DFT results

Formula & Space group & Case & observed & Theory & Result \\
\hline
InGaS3 & #155 & - & - & PBEsol & minimum optical phonon frequency ω_min at the Γ point (imaginary modes negative) 65.92 cm⁻¹ \\
TiCoNi2Al2 & #38 & uniaxial strain ∥ [010]: +1.6% & - & LDA & density of states within about 0.2 eV of the Fermi energy 0.686 states/eV per atom \\
VMoTe4 & P-6m2 & - & - & rev-vdW-DF2 & volume per atom 25.2 Å³ per atom \\
RbFeBr4 & #123 & - & - & PBEsol & volume per atom 34.0 Å³ per atom \\
Pb2BiTaO6 & Pmm2 & - & - & rev-vdW-DF2 & hole effective mass (harmonic mean over directions) 1.431 m_e \\
CoSi & F-43m & - & - & WC & calculated energy band gap 0.00 eV \\
In2O3 & #148 & - & In2O3 (Ia-3): optical gap = 3.75 eV (undoped) & HSE06@PBE & calculated energy band gap 2.63 eV \\
ZrTiN & #65 & uniaxial strain ∥ [010]: -1% & - & LDA & density of states within about 0.2 eV of the Fermi energy 0.548 states/eV per atom \\
CdCO3 & #167 & lattice fixed to that of MgCO3 & - & PBEsol & minimum optical phonon frequency ω_min at the Γ point (imaginary modes negative) -149.8 cm⁻¹ \\
TaW & #221 & - & - & PET-OMAD-S (machine-learned potential) & ΔHf -0.07 eV atom⁻¹ \\
ordered SnS0.25Se0.5Te0.25 & #6 & lattice fixed to that of Ge4SSe2Te & - & r2SCAN+rVV10 & density of states within about 0.2 eV of the Fermi energy 0.073 states/eV per atom \\
Sr3HfSnO7 & #107 & +2.25% biaxial strain in (001), no Poisson relaxation & - & PBEsol & mean NN distance 2.186 Å; shortest Sr–neighbor distance in the first coordination shell 2.399 Å; maximum distance from Sr to its first-shell neighbors 2.952 Å \\
ordered Ga0.75Al0.25P0.25Sb0.75 & #8 & - & - & r2SCAN & calculated energy band gap 0.25 eV \\
RhO2 & - & isolated sheet & - & PBEsol & minimum optical phonon frequency ω_min at the Γ point (imaginary modes negative) 461.1 cm⁻¹ \\
In3AlAs3Sb & R3m & - & - & PET-OMat-S (machine-learned potential) & G_VRH 24.12 GPa; VRH Young's modulus 61.75 GPa; second-order elastic constant C11 80.47 GPa; second-order elastic constant C12 29.85 GPa; second-order elastic constant C13 26.46 GPa; second-order elastic constant C33 95.01 GPa \\
CsCl-type TaMo & - & - & - & EAM (force field) & polycrystalline P-wave velocity 4.923 km s⁻¹; isotropic aggregate VS 2.511 km s⁻¹; Debye temperature (elastic) 327.6 K \\